| Formula | System | Method | Remark | Result |
|---|---|---|---|---|
| reaction N2H4* → 2 NH2* on Rh(111) precovered with 1.3 hfac per nm² | 1.57 nm² cell, hfac: hexafluoroacetylacetonate | harmonic transition-state theory on optB88-vdW//rev-vdW-DF2 | the same calculation in rev-vdW-DF2 missed its lab check on clean surfaces' barriers | 200 °C forward rate constant, log10(k/s⁻¹) 9.0; 300 °C forward rate constant, log10(k/s⁻¹) 9.9; 400 °C forward rate constant, log10(k/s⁻¹) 10.5; lg(k_rev/s⁻¹) at 300 °C, site-normalised, unit coverages -0.8 |
| the reaction Ir(EtCp)(cod)* → Ir(cyclo[CCH2CH2CHCHCH2CH2CH])(EtCp)* + H* on Ir(211) precovered with 7.7 NH per nm² | 1.82 nm² cell, cod: 1,5-cyclooctadiene | harmonic transition-state theory on optB88-vdW//rev-vdW-DF2 | the same calculation in rev-vdW-DF2 missed its lab check on clean surfaces' barriers; an adsorbed state may be short-lived; may be too fast, as any rise to the separated fragments isn't counted | 200 °C forward rate constant, log10(k/s⁻¹) 3.5; 300 °C forward rate constant, log10(k/s⁻¹) 5.1; 400 °C forward rate constant, log10(k/s⁻¹) 6.3 |
| the reaction HCOOH* → CHOH* + O* on Ru(0001) precovered with 2.5 acac per nm² | 1.59 nm² cell, acac: acetylacetonate | harmonic transition-state theory on optB88-vdW//rev-vdW-DF2 | the same calculation in rev-vdW-DF2 missed its lab check on clean surfaces' barriers | 200 °C forward rate constant, log10(k/s⁻¹) 5.8; 300 °C forward rate constant, log10(k/s⁻¹) 7.0; 400 °C forward rate constant, log10(k/s⁻¹) 7.9; lg(k_rev/s⁻¹) at 300 °C, site-normalised, unit coverages -0.3 |
| MoF5* + Si* → MoF4* + SiF* over Mo(110) at an Si precoverage of 10.7 per nm² | 1.12 nm² cell | harmonic transition-state theory on r2SCAN+rVV10//rev-vdW-DF2 | the same calculation in rev-vdW-DF2 missed its lab check on clean surfaces' barriers; a ligand has nearly left the adsorbed molecule; an adsorbed state may be short-lived; the surface itself rearranges; the path may rise further; only an estimate, as no saddle converged; may be too fast, as any rise to the separated fragments isn't counted | log10 of the forward rate constant in s⁻¹ at 200 °C, per site at unit coverages -4.7; log10 of the forward rate constant in s⁻¹ at 300 °C, per site at unit coverages -1.8; log10 of the forward rate constant in s⁻¹ at 400 °C, per site at unit coverages 0.2 |